First-principles data

Compound, System, Theory, Remark, "Zn 1s binding energy shift in the initial-state approximation, relative to the Zn mean in the pristine film [eV]", Initial-state zinc 1s core-electron binding energy minus that of the same atom without the defect [eV]
a-InGaZnO (In:Ga:Zn = 5:1:6), "Zn atom (neighbours O at 1.97, 1.98 and 2.12 Å; H at 1.60 Å; nearest metal Zn at 2.59 Å; 1.6 Å from the defect) at interstitial H (charge -1; as H on metal; nearest metals Zn at 1.6 Å, Zn at 1.7 Å, In at 2.7 Å, In at 3.4 Å and Ga at 3.6 Å)", r²SCAN, "not checked against measurements; a learned potential made the glass; usually not the lowest form at this charge; includes a lasting rearrangement of the glass; without the cell's charged background, about 0.2 eV higher per unit of positive charge; with the core hole its sign may differ", 0.46, 0.13
amorphous InGaZnO4, "Zn atom (bonded to 4 O; 3.28 Å from the defect) at interstitial H (charge -1; as H on metal; nearest metals In at 1.9 Å, In at 2.0 Å, Zn at 3.3 Å, Zn at 3.3 Å and Ga at 3.3 Å)", r²SCAN, "not checked against measurements; a learned potential made the glass; usually not the lowest form at this charge; without the cell's charged background, about 0.2 eV higher per unit of positive charge; with the core hole its sign may differ", -0.27, -0.17
amorphous In-Ga-Zn oxide (In:Ga:Zn = 4:2:3), "Zn atom (bonded to 4 O; to 5 O without the defect; 2.50 Å from the defect) at interstitial H (charge +1; as a hydroxyl; nearest metals Ga at 2.4 Å, Zn at 2.5 Å, In at 2.5 Å, Zn at 2.7 Å and In at 2.7 Å)", r²SCAN, "not checked against measurements; a learned potential made the glass; without the cell's charged background, about 0.2 eV higher per unit of positive charge; with the core hole its sign may differ", 0.04, 0.26
amorphous In-Ga-Zn oxide (In:Ga:Zn = 3:1:2), "Zn atom (bonded to 4 O; 2.47 Å from the defect) at interstitial H (charge +1; as a hydroxyl; nearest metals Zn at 2.3 Å, Zn at 2.5 Å, Zn at 2.5 Å, In at 2.6 Å and In at 2.7 Å)", r²SCAN, "not checked against measurements; a learned potential made the glass; without the cell's charged background, about 0.2 eV higher per unit of positive charge; with the core hole its sign may differ", -0.18, 0.08
amorphous In-Zn oxide (In:Zn = 1:5), "Zn atom (bonded to 4 O; 3.21 Å from the defect) at interstitial H (charge -1; as a hydroxyl; nearest metals Zn at 2.3 Å, Zn at 2.3 Å, Zn at 2.6 Å, Zn at 2.7 Å and Zn at 2.9 Å)", r²SCAN, "not checked against measurements; a learned potential made the glass; it may ionize in a larger cell; metals trap two of the electrons, and in HSE06 such forms are almost never as stable as charge +1; without the cell's charged background, about 0.2 eV higher per unit of positive charge; with the core hole its sign may differ", -0.07, -0.02
amorphous In-Zn oxide (In:Zn = 1:3), "Zn atom (bonded to 4 O; 3.51 Å from the defect) at interstitial H (charge -1; as H on metal; nearest metals Zn at 1.7 Å, Zn at 1.7 Å, Zn at 2.5 Å, Zn at 2.7 Å and Zn at 2.8 Å)", r²SCAN, "not checked against measurements; a learned potential made the glass; usually not the lowest form at this charge; without the cell's charged background, about 0.2 eV higher per unit of positive charge; with the core hole its sign may differ", -0.83, -0.28
amorphous In-Ga-Zn oxide (In:Ga:Zn = 1:1:4), "Zn atom (bonded to 4 O; 3.25 Å from the defect) at an O vacancy (charge +2; the missing O was bonded to 1 In, 1 Ga and 1 Zn; nearest metals Ga at 1.9 Å, In at 2.1 Å, Zn at 2.3 Å, Zn at 3.2 Å and Zn at 3.3 Å)", r²SCAN, "not checked against measurements; a learned potential made the glass; includes a lasting rearrangement of the glass; without the cell's charged background, about 0.2 eV higher per unit of positive charge; with the core hole its sign may differ", 0.25, 0.23
a-InGaZnO (In:Ga:Zn = 2:3:1), "Zn atom (bonded to 5 O; to 4 O without the defect; 3.55 Å from the defect) at interstitial H (charge +1; as a hydroxyl; nearest metals Ga at 2.4 Å, In at 2.6 Å, In at 2.9 Å, Zn at 3.0 Å and Ga at 3.1 Å)", r²SCAN, "not checked against measurements; a learned potential made the glass; includes a lasting rearrangement of the glass; without the cell's charged background, about 0.2 eV higher per unit of positive charge; with the core hole its sign may differ", -0.13, -0.26
a-InGaZnO (In:Ga:Zn = 2:1:2), "Zn atom (bonded to 4 O; 3.59 Å from the defect) at an O vacancy holding one H (charge +1; as H on metal; the missing O was bonded to 3 In and 1 Ga; nearest metals Ga at 1.9 Å, In at 2.2 Å, In at 2.4 Å, In at 2.5 Å and Ga at 3.4 Å)", r²SCAN, "not checked against measurements; a learned potential made the glass; without the cell's charged background, about 0.2 eV higher per unit of positive charge; with the core hole its sign may differ", 0.38, 0.05